First-principles data

| Compound | Symmetry | System | lab value | Method | Remark | Result |
|---|---|---|---|---|---|---|
| BaCu₃O₄ | Cmmm | +4.5% strain along [001], no Poisson relaxation | - | HSE06 | doubtful | computed band gap 2.63 eV |
| Pt3Cu | I4/mmm | on the lattice of Co3Cu | - | r²SCAN | - | mean distance to the nearest neighbour 2.498 Å; mean distance from the Pt site to its 12 nearest neighbours 2.499 Å |
| c-Zr3N4 | I-43d | +2% biaxial strain in the (001) plane | unstrained Zr3N4 (cubic (c-Zr3N4), I-43d): density = 7.15 g/cm³ | HSE06 | - | density 6.961 g/cm³; mean distance to the nearest neighbour 2.187 Å; shortest distance from N to its first shell of neighbours 2.181 Å; longest distance from N to its first shell of neighbours 2.726 Å; strain normal to the (001) plane -1.152 % |
| rhombohedral barium metatitanate | - | (112̄0) plane strained biaxially by +1.6% | BaTiO3 (P4mm): band gap = 3.1 eV (undoped, approximate) | r²SCAN | - | computed band gap 2.99 eV |
| Zr4InO2S | P-6m2 | - | - | PBEsol | - | lowest optical phonon at the zone centre (negative if imaginary) 67.02 cm⁻¹ |
| AlGa3SnSb2Te | Cm | - | - | PBEsol | - | highest zone-centre vibration of the computed cell 316.2 cm⁻¹; energy of mixing from Ga4SnSb2Te and Al4SnSb2Te in the I-42m structure 1.154 meV/atom |
| Ge₂BiSbSe₅ | Cm | [100] axis strained uniaxially by +0.5% | - | SevenNet-0 (machine-learned potential) | - | lowest optical phonon at the zone centre (negative if imaginary) -80.60 cm⁻¹ |
| HfPb₂ | P2₁/m | - | - | HSE06 | - | volume 25.0 Å³/atom |